First-principles data

r2SCAN ΔSCF on r2SCAN+rVV10 geometries gives Si(111) with a full monolayer of H, one bound to each top Si atom a vacuum-referenced Si 2p3/2 XPS binding energy of the interior component at a depth of roughly 4 Å (calibrated to a single measured peak) of 103.99 eV.